Calculated properties

At the HSE level, RbCr2Cl6 [P-31m, No. 162] shows a calculated Eg^dir of 0.58 eV.
At the r²SCAN level, Li2CuHgF8 [C2/m, No. 12] shows a calculated Eg^dir of 0.76 eV and a calculated band gap with SOC of 0.73 eV.
According to HSE, SrPu2S4 [Cmcm] has a calculated Eg^dir of 1.74 eV.
According to HSE, Ac3AgCo2O9 [Cc, No. 9] has a calculated Eg^dir of 1.62 eV and a calculated band gap with SOC of 1.56 eV.
At the HSE level, Sr3PuO6 [R-3] shows a calculated Eg^dir of 2.80 eV.
At the HSE level, RbCeS2Cl [P21/m, No. 11] shows a calculated Eg^dir of 2.44 eV and a calculated band gap with SOC of 2.17 eV.
According to HSE, IrAsP [P21, No. 4] has a calculated Eg^dir of 1.90 eV, a calculated band gap with SOC of 1.19 eV and a calculated Eg^dir (with SOC) of 1.88 eV.
At the HSE level, Cu2ZnSnS4 [I-4] shows a calculated Eg^dir of 1.31 eV, a calculated band gap with SOC of 1.31 eV and a calculated Eg^dir (with SOC) of 1.31 eV.